First-principles data

Calculations on Au with PET-OMat-S (machine-learned potential) yield a speed of sound (longitudinal, polycrystalline) of 2.723 km s⁻¹, a transverse wave speed c_T in a polycrystalline solid of 0.390 km s⁻¹ and an elastic Debye temperature θ_D of 50.68 K. When it is measured, the longitudinal speed of sound is 3240 m/s (293 K, hard drawn), the transverse speed of sound is 1200 m/s (293 K, hard drawn) and the Debye temperature is 165 K (low-temperature value). Calculations on monoclinic tantalum vanadium selenide (TaVSe₅) [Pm] (under an applied pressure of 6 GPa) with PBE+D3(BJ) yield a longest Ta–X distance (X = first-shell neighbor) of 2.542 angstrom and a (V − V_0)/V_0 of -20.21 %.